Computed values

We ran PBEsol on rhombohedral C₆Ge₃Si₅ in No. 160 and found that its cell volume per atom is 12.6 Å3/atom.
When zinc gallium oxide spinel is calculated with PBEsol, the calculated electronic band gap is 2.52 eV.
When monoclinic NiTlS in No. 12 is calculated with PBEsol (remark: without LO-TO splitting), the top zone-centre optical mode is 382 cm⁻¹.
We ran HSE06 on rhombohedral In₂Al₃AsP₄ in No. 160 (under biaxial strain of +1.6% in the (0001) plane) and found that its cell volume per atom is 23.5 Å3/atom.